[r²SCAN+rVV10] bare cobalt(0001), inhibitor layer of 3-hexyne (bound by hexyne → C6H9* + ½ H2), grafting density 0.7 molecules/nm², 1.47 nm² simulation cell: work function = 4.43 eV
[rev-vdW-DF2] atomic N overlayer on the Hf-N co-terminated (100) face of HfN, 1.03 nm² surface supercell (remark: the surface itself rearranges; the program warned about an electronic state; may be far too high, as forms that rebuild the surface were set aside): work function (5.8 per nm²) = 5.38 eV, mean Bader charge per adsorbate (5.8 per nm²) = -1.17 e, work function (7.8 per nm²) = 4.73 eV, mean Bader charge per adsorbate (7.8 per nm²) = -1.13 e, work function (9.7 per nm²) = 5.01 eV, mean Bader charge per adsorbate (9.7 per nm²) = -1.11 e
[r²SCAN+rVV10] bare TiN(100), full inhibitor layer of butanoic acid (bound by nPrCOOH → C4H7O2* + ½ H2), 1.78 nm² cell, 5.6 molecules per nm² (remark: its electronic state is in doubt): work function = 3.05 eV
[r²SCAN+rVV10] pseudomorphic Cu/Ag(111), overlayer coverage Θ = 1 monolayer: work function = 4.44 eV, shortest distance from the first layer to substrate Ag = 2.64 Å, Bader charge per atom of the first layer = 0.02 e, magnitude of the top layer's Hirshfeld spin moment per atom = 0.00 μB, top layer's d-band centre relative to the Fermi level = -2.14 eV
[rev-vdW-DF2] an adlayer of OH on Si-terminated ZrSi2(021) (axes c < a < b), 0.92 nm² cell (remark: the surface itself rearranges; may be far too high, as forms that rebuild the surface were set aside): work function (15.3 per nm²) = 3.15 eV, mean Bader charge per adsorbate (15.3 per nm²) = -0.81 e, work function (19.7 per nm²) = 3.71 eV, mean Bader charge per adsorbate (19.7 per nm²) = -0.81 e
[RPBE on rescaled r²SCAN geometries] Al3Ti intermetallic [I4/mmm], freestanding 0.65-nm-diameter nanowire oriented along the [100] direction, D022 structure, 8 atoms per repeat, as Al6Ti2 (remark: this method missed its lab check on elements' work functions): work function = 3.95 eV
[r²SCAN] PtAl [P213], free-standing 0.46 nm diameter [110] nanowire, 8 atoms per repeat, as Al4Pt4 (remark: this method missed its lab check on elements' work functions; partly reconstructed from the ideal cut; counted from a Fermi level inside its gap): work function = 4.53 eV
[RPBE on rescaled r²SCAN geometries] palladium silicide Pd2Si [P-62m], freestanding 0.56-nm-diameter nanowire oriented along the [0001] direction, 6 atoms/cell, cell formula Pd4Si2 (remark: this method missed its lab check on elements' work functions; partly reconstructed from the ideal cut): work function = 3.86 eV
[r²SCAN+rVV10] pseudomorphic Ti/Nb(100), overlayer coverage Θ = 1 monolayer: work function = 3.41 eV, shortest distance from the first layer to substrate Nb = 2.76 Å, Bader charge per atom of the first layer = 0.50 e, magnitude of the top layer's Hirshfeld spin moment per atom = 0.00 μB, top layer's d-band centre relative to the Fermi level = 1.18 eV
[GGA-PBEsol] Pt [Fm-3m], freestanding 0.39-nm-thick (100)-oriented thin film, 2-layer slab (remark: this method missed its lab check on elements' work functions): work function = 5.84 eV
[rev-vdW-DF2] adlayer of CH3C on the Si termination of C54-structured TiSi2(111), 1.36 nm² surface supercell (remark: the surface itself rearranges; lies above a mixture of thinner and denser layers in rev-vdW-DF2): work function (5.9 per nm²) = 3.95 eV, mean Bader charge per adsorbate (5.9 per nm²) = -1.70 e
[rev-vdW-DF2] an adlayer of C6H6 on W(110), 1.78 nm² cell: work function (0.6 per nm²) = 4.53 eV, mean Bader charge per adsorbate (0.6 per nm²) = -0.94 e, work function (1.1 per nm²) = 4.14 eV, mean Bader charge per adsorbate (1.1 per nm²) = -1.02 e, work function (1.7 per nm²) = 3.78 eV, mean Bader charge per adsorbate (1.7 per nm²) = -1.07 e